Computed values

GGA-PBEsol predicts that GaAl2P2As (I-4m2, #119) (remark: doubtful) has an electron effective mass m* of 0.33 m0. LDA predicts that ScAlNb2O8 (P2, #3) has an electron effective mass m* of 2.58 m0. LAK gives SnPbGe2Si8 (P1, #1) an electron effective mass m* of 0.25 m0. HSE06 predicts that AgCuCdGeSeS3 (P1, #1) has an electron effective mass m* of 0.16 m0. r2SCAN+D4 gives LiCuAl2S4 (I-4, #82) an electron effective mass m* of 0.42 m0. BLYP predicts that Ba3BeN2O (P4/mmm, #123) has an electron effective mass m* of 0.56 m0. optB88-vdW gives copper(I) dicyanamide (CuC2N3) (Cmcm, #63) an electron effective mass m* of 0.39 m0. TPSS predicts that Sr2AsBr (R-3m, #166) (remark: doubtful) has an electron effective mass m* of 0.24 m0. LDA gives GaAl5N5Sb (R3, #146) an electron effective mass m* of 0.21 m0. GGA-PBEsol predicts that ordered Cs1.5Li1.5As (R-3m, #166) has an electron effective mass m* of 0.19 m0. LDA predicts that Li2BaCaP2 (P-3m1, #164) has an electron effective mass m* of 0.45 m0. LDA gives Au2CuPS4 (I-4) an electron effective mass m* of 0.12 m0.